unsupported 6-cation-layer Hf0.5Zr0.5O2 (010) slab cleaved from the monoclinic P21/c phase, clean slab, biaxial strain ε = -3%, Hf planes alternating with Zr planes | r2SCAN+rVV10 (remark: not checked against measurements) | avg. O bond length (O CN = 2, lower-E_vac side) 1.96 Å | average Bader charge of O bonded to 2 cations at the surface with the lower vacuum level -1.23 e | avg. O bond length (O CN = 4, lower-E_vac side) 2.20 Å | average Bader charge of O bonded to 4 cations at the surface with the lower vacuum level -1.36 e
a free-standing (112) film of 7 cation layers cut from tetragonal (P42/nmc) ZrO2, indexed on a 3.6 × 3.6 × 5.2 Å cell, bare | r2SCAN+rVV10 (remark: not checked against measurements) | ⟨dM–O⟩ for surface μ_2-O 2.04 Å | mean Bader charge qB of μ_2-O at the surface -1.26 e | ⟨dM–O⟩ for surface μ_3-O 2.13 Å | mean Bader charge qB of μ_3-O at the surface -1.32 e
vacuum-separated HfO2 (100) slab containing 6 cation planes and constructed from the nonpolar orthorhombic structure (space group Pbcn), Miller indices referred to a 4.9 × 5.7 × 5.2 Å cell, clean surface | r2SCAN+rVV10 (remark: not checked against measurements) | ⟨dM–O⟩ for surface μ_2-O 1.96 Å | mean Bader charge qB of μ_2-O at the surface -1.22 e | ⟨dM–O⟩ for surface μ_3-O 2.07 Å | mean Bader charge qB of μ_3-O at the surface -1.30 e
isolated slab of 5 cation layers cut parallel to the (010) plane of β-Ga2O3 (space group C2/m), Miller indices referred to a 12.2 × 3.0 × 5.8 Å cell, clean surface | r2SCAN+rVV10 (remark: not checked against measurements; it may have no barrier to the lower form; only metastable) | avg. O bond length (O CN = 2, lower-E_vac side) 1.80 Å | average Bader charge of O bonded to 2 cations at the surface with the lower vacuum level -1.21 e | avg. O bond length (O CN = 3, lower-E_vac side) 1.93 Å | average Bader charge of O bonded to 3 cations at the surface with the lower vacuum level -1.25 e | avg. O bond length (O CN = 4, lower-E_vac side) 1.99 Å | average Bader charge of O bonded to 4 cations at the surface with the lower vacuum level -1.31 e